Calculated properties

Cs₂SrF₄ (I4/mmm), P = 4 GPa by PBEsol -> wavenumber of the lowest-lying optical phonon at the Brillouin zone centre (negative if imaginary) 23.42 cm⁻¹
SnZrCl₆ (R3̄), +0.8% [0001] uniaxial strain by PBEsol -> wavenumber of the lowest-lying optical phonon at the Brillouin zone centre (negative if imaginary) 51.53 cm⁻¹
Al₅Sn (Cmmm) by HSE06 -> wavenumber of the lowest-lying optical phonon at the Brillouin zone centre (negative if imaginary) 41.11 cm⁻¹
RuCu₈ (I4/mmm), P = 3 GPa by r2SCAN -> wavenumber of the lowest-lying optical phonon at the Brillouin zone centre (negative if imaginary) 145.7 cm⁻¹
ZrCu₅Sb (P4/mmm) by PET-MAD-S 1.6 (machine-learned potential) (remark: doubtful: it relaxed to a cell whose proportions differ from the given one's by over 8%) -> wavenumber of the lowest-lying optical phonon at the Brillouin zone centre (negative if imaginary) 19.67 cm⁻¹
Ag₂GaAlO₄ (P3̄m1) by PET-MAD-S 1.6 (machine-learned potential) -> wavenumber of the lowest-lying optical phonon at the Brillouin zone centre (negative if imaginary) 38.69 cm⁻¹, directionally averaged lattice thermal conductivity κL at room temperature 26.00 W/m-K, phonon thermal conductivity κph in the plane normal to c at room temperature 27.57 W/m-K, lattice contribution to the c-axis thermal conductivity at room temperature 22.87 W/m-K, Tr(κL)/3 at room temperature with zero isotopic mass variance 26.35 W/m-K
ZrSnSSe₃ (P3m1), P = 1.5 GPa by PET-MAD-S 1.6+D3(BJ) (machine-learned potential) -> wavenumber of the lowest-lying optical phonon at the Brillouin zone centre (negative if imaginary) 29.75 cm⁻¹
CdZn₂HgSeTe₃ (Cm) by BEEF-vdW -> wavenumber of the lowest-lying optical phonon at the Brillouin zone centre (negative if imaginary) 20.37 cm⁻¹
VPdNi₂Ge₂ (P4mm) by PET-OMAD-S (machine-learned potential) -> wavenumber of the lowest-lying optical phonon at the Brillouin zone centre (negative if imaginary) 83.97 cm⁻¹
Nb₂Ni₄Al₃Ge₃ (I4/mmm) by MACE-MPA-0 (machine-learned potential) -> wavenumber of the lowest-lying optical phonon at the Brillouin zone centre (negative if imaginary) 60.42 cm⁻¹
ilmenite-type NaMnCl₃, under biaxial strain of +3% in the (112̄0) plane by HSE06 -> wavenumber of the lowest-lying optical phonon at the Brillouin zone centre (negative if imaginary) 80.51 cm⁻¹
FeSi-type RuSi, under biaxial strain of -3% in the (111) plane by PET-MAD-S 1.6 (machine-learned potential) -> wavenumber of the lowest-lying optical phonon at the Brillouin zone centre (negative if imaginary) 124.9 cm⁻¹
YNb₂Ge₂ (I4/mmm), in the unit cell of YV₂Ge₂ by r2SCAN -> wavenumber of the lowest-lying optical phonon at the Brillouin zone centre (negative if imaginary) 160.5 cm⁻¹
LiMn₃S₄F₂ (P3̄m1), -2% [112̄0] uniaxial strain by r2SCAN+rVV10 -> wavenumber of the lowest-lying optical phonon at the Brillouin zone centre (negative if imaginary) 29.70 cm⁻¹
YCo₂Si₂ (I4/mmm) by r2SCAN -> wavenumber of the lowest-lying optical phonon at the Brillouin zone centre (negative if imaginary) 177.0 cm⁻¹
chalcopyrite AgGaS2 (I-42d), +1.5% uniaxial strain along [001] by LDA -> wavenumber of the lowest-lying optical phonon at the Brillouin zone centre (negative if imaginary) 37.80 cm⁻¹
LaTiCu₂Ga (I4̄m2) by PBEsol -> wavenumber of the lowest-lying optical phonon at the Brillouin zone centre (negative if imaginary) 110.3 cm⁻¹
MnZn2CoSe4 (P-42m), +1.5% uniaxial strain along [001], other dimensions held by HSE06 -> wavenumber of the lowest-lying optical phonon at the Brillouin zone centre (negative if imaginary) 65.13 cm⁻¹
LiScS2 (P-3m1) by PBEsol -> wavenumber of the lowest-lying optical phonon at the Brillouin zone centre (negative if imaginary) 175.6 cm⁻¹, directionally averaged lattice thermal conductivity κL at room temperature 5.797 W/m-K, phonon thermal conductivity κph in the plane normal to c at room temperature 7.449 W/m-K, lattice contribution to the c-axis thermal conductivity at room temperature 2.494 W/m-K, Tr(κL)/3 at room temperature with zero isotopic mass variance 5.855 W/m-K
Ca₂SnTe₃ (Immm) by PET-OMAD-S (machine-learned potential) -> wavenumber of the lowest-lying optical phonon at the Brillouin zone centre (negative if imaginary) 45.87 cm⁻¹
KRb₂TlCl₆ (R3̄) by HISS -> wavenumber of the lowest-lying optical phonon at the Brillouin zone centre (negative if imaginary) 40.85 cm⁻¹
Hf₂GaBi₃ (P4̄m2), under biaxial strain of -4.5% in the (001) plane by PET-MAD-S 1.6 (machine-learned potential) -> wavenumber of the lowest-lying optical phonon at the Brillouin zone centre (negative if imaginary) 61.16 cm⁻¹
C₃IN (P2₁/m), P = 6 GPa by LDA -> wavenumber of the lowest-lying optical phonon at the Brillouin zone centre (negative if imaginary) 63.87 cm⁻¹
MgYNi₂Ga₂ (P3̄m1) by PBEsol -> wavenumber of the lowest-lying optical phonon at the Brillouin zone centre (negative if imaginary) 91.24 cm⁻¹, phonon-induced electrical resistivity parallel to the basal plane at room temperature 20.25 micro-ohm cm, phonon-limited resistivity along the c axis at room temperature 49.99 micro-ohm cm, dimensionless electron–phonon coupling λel-ph 0.732, mean free path of electrons at room temperature 4.651 nm